[DFT (PBE)] HfN6Zr5 (100) [C2/m, no. 12], 20.7 Å thin film (remark: doubtful: the k-mesh, or the interpolation on it, may be too coarse): density of states within about 0.2 eV of the Fermi level = 0.348 states/eV per atom
[DFT-LDA] PdSe6Ta2 [C2/m, no. 12], 2D slab, 2-layer slab: density of states within about 0.2 eV of the Fermi level = 0.145 states/eV per atom
[rev-vdW-DF2] AuPdSn8, (010)-cut slab, thickness: approx. 12 Å, indexing: ordered cell, substitution: Bi for outermost Sn (remark: doubtful): density of states within about 0.2 eV of the Fermi level = 0.590 states/eV per atom
[r2SCAN meta-GGA] Al2Ru [P-3m1, no. 164]: density of states within about 0.2 eV of the Fermi level = 0.530 states/eV per atom
[RPBE] Ag2CuSn [P21/m]: density of states within about 0.2 eV of the Fermi level = 0.243 states/eV per atom
[revPBE] TiSSe [P3m1], sheet, 3 layers: density of states within about 0.2 eV of the Fermi level = 0.231 states/eV per atom
[vdW-DF-cx] CaF2-type CoSi2: density of states within about 0.2 eV of the Fermi level = 0.338 states/eV per atom, mean Fermi velocity = 7.542 10⁵ m/s
[DFT (PBE)] GeSiW (010) [Fmm2, no. 42], 20.9 Å thin film: density of states within about 0.2 eV of the Fermi level = 0.453 states/eV per atom
[r2SCAN meta-GGA] CeCu2SiGe [I4mm], (100) surface, 4.1 Å film (remark: doubtful: the cell isn't fully relaxed): density of states within about 0.2 eV of the Fermi level = 0.412 states/eV per atom, spin polarisation near the Fermi level = 23.08 %, largest spin moment on one atom = 1.040 μB
[DFT-LDA] NbO4Ti (100) [I-4m2, no. 119], 3.9 Å thin film: density of states within about 0.2 eV of the Fermi level = 0.391 states/eV per atom
[DFT-LDA] MoP [P6_3/mmc, no. 194]: density of states within about 0.2 eV of the Fermi level = 0.433 states/eV per atom, mean Fermi velocity = 5.957 10⁵ m/s
[r2SCAN meta-GGA] NiPtSi2 (100) [Pmn2_1, no. 31], 5.2 Å thin film: density of states within about 0.2 eV of the Fermi level = 0.405 states/eV per atom
[DFT (PBEsol)] TiW [Cmmm], (100) surface, 4.7 Å film: density of states within about 0.2 eV of the Fermi level = 1.070 states/eV per atom
[DFT-LDA] InSc2 (10-10) [P6_3/mmc, no. 194], 17.3 Å thin film: density of states within about 0.2 eV of the Fermi level = 1.165 states/eV per atom
[PBE+SOC] PbSn (100) [Pmma, no. 51], 7.1 Å thin film: density of states within about 0.2 eV of the Fermi level = 0.486 states/eV per atom
[DFT (PBE)] rhombohedral Sb [R-3m], (11-20) surface, 4.4 Å film: density of states within about 0.2 eV of the Fermi level = 0.303 states/eV per atom
[DFT (PBEsol)] BaMg2, (10-10)-cut slab, thickness ≈ 11 Å: density of states within about 0.2 eV of the Fermi level = 0.975 states/eV per atom
[DFT (PBE)] Sn4Ge3 [C2/m], (001) surface, 18.5 Å film: density of states within about 0.2 eV of the Fermi level = 0.492 states/eV per atom
[DFT-LDA] IrSn2 (111) [Fm-3m, no. 225], 14.7 Å thin film: density of states within about 0.2 eV of the Fermi level = 0.589 states/eV per atom
[optB86b-vdW] alpha-Cl3Ti, 2D slab, 1L nanosheet: density of states within about 0.2 eV of the Fermi level = 0.693 states/eV per atom, spin polarisation near the Fermi level = 99.95 %, largest spin moment on one atom = 0.834 μB
[DFT-LDA] CrTe2Zn (11-20) [R-3m, no. 166], 7.9 Å thin film (remark: not the ground state): density of states within about 0.2 eV of the Fermi level = 0.513 states/eV per atom, spin polarisation near the Fermi level = 24.83 %, largest spin moment on one atom = 3.770 μB
[r2SCAN meta-GGA] MoW (100) [C2/m, no. 12], 4.4 Å thin film: density of states within about 0.2 eV of the Fermi level = 0.960 states/eV per atom
[r2SCAN meta-GGA] CHfTi (010) [Cmmm, no. 65], 11.5 Å thin film: density of states within about 0.2 eV of the Fermi level = 0.620 states/eV per atom
[DFT (PBE)] C2SiTa (11-20) [R3m, no. 160], 9.6 Å thin film: density of states within about 0.2 eV of the Fermi level = 0.249 states/eV per atom
[DFT (PBEsol)] CGeSi2 (100) [P-4m2, no. 115], 12.2 Å thin film: density of states within about 0.2 eV of the Fermi level = 0.131 states/eV per atom
[DFT (PBEsol)] lautite (AsCuS), (100) facet, 22.5 Å thin film: density of states within about 0.2 eV of the Fermi level = 0.064 states/eV per atom
[WC] GeNbSiTi (010) [Cm, no. 8], 9.1 Å thin film: density of states within about 0.2 eV of the Fermi level = 0.538 states/eV per atom
[WC] NbW [Cmmm, no. 65]: density of states within about 0.2 eV of the Fermi level = 0.665 states/eV per atom, mean Fermi velocity = 7.107 10⁵ m/s
[DFT (PBE)] CeSi [Pnma]: density of states within about 0.2 eV of the Fermi level = 2.901 states/eV per atom, spin polarisation near the Fermi level = 54.45 %, largest spin moment on one atom = 0.665 μB
[DFT-LDA] InGaP2 [R-3m]: density of states within about 0.2 eV of the Fermi level = 0.557 states/eV per atom, mean Fermi velocity = 7.049 10⁵ m/s
[DFT (PBE)] IrSi2Ta (110) [Pmn2_1, no. 31], 10.0 Å thin film: density of states within about 0.2 eV of the Fermi level = 0.469 states/eV per atom
[DFT-LDA] CSi6Sn [R3m, no. 160]: density of states within about 0.2 eV of the Fermi level = 0.091 states/eV per atom